Crystal & Symmetry & Case & Theory & Remark & ⁷⁵As isotropic hyperfine coupling constant a_iso [MHz] & b(⁷⁵As) (anisotropic hf term, A∥ = a + 2b) [MHz] \\
\hline
zinc-blende GaAs & F-43m, No. 216 & defect pair of a vacant Ga site and B substituting for Ga, charge -1, spin 1, about Cs symmetry, nucleus: As with 1 B at 2.12 Å and 2 Ga at 2.50 Å, with the most spin & r2SCAN on HSE06 geometries & the isotropic part lacks core polarization; in a test radical the isotropic part was over 25% off the all-electron value & 149 & 60.1 \\